Computed values

decomposition of surface-bound CHNH to surface-bound CNH and hydrogen adatom on Ru(0001) | r²SCAN+rVV10//rev-vdW-DF2 (remark: the same calculation in rev-vdW-DF2 missed its lab check) | barrier height from the adsorbed reactant to the transition state 0.71 eV
reaction MoH(EtCp)2* → Mo(EtCp)2* + H* on Mo(110) | RPBE//rev-vdW-DF2 | barrier height from the adsorbed reactant to the transition state 0.04 eV